Computed values

GaN, fluorine-fluorine pair (F_N–F_N), charge +1, spin 1/2, about C1 symmetry, nucleus: Ga with 3 N at 1.97 to 1.99 Å and 1 Ga at 2.51 Å, 3.13 Å from the atom with the most spin | PBEsol on HSE06 geometries (remark: this charge is never the stable one; the sign means little, as η is near 1) | e²qQ/h for ⁶⁹Ga: 19.8 MHz